Crystal, Symmetry, Method, Electron effective mass m* [m₀]
KSrZrNbO6, F-43m, r²SCAN, 0.51